| Formula | Symmetry | Theory | Formation energy [eV/atom] |
|---|---|---|---|
| LaFe4B4 | P42/n | DFT-r2SCAN | -0.28 |
| BaRh2Ga9 | P6/mmm | DFT-r2SCAN | -0.49 |
| BaSrMg2In2 | P-3m1 | DFT-r2SCAN | -0.40 |
| Sc4Pt2In | P63/mmc | DFT-r2SCAN | -0.93 |
| Zn2Fe(PO4)2·4H2O | P21/c | r²SCAN+U | -1.68 |
| Tl3Ce2MnS6 | C2/m | r²SCAN+rVV10 | -1.35 |
| CuTeBr | P21/c | r²SCAN+rVV10 | -0.27 |
| CaAtBr | C2/m | r²SCAN+rVV10 | -1.93 |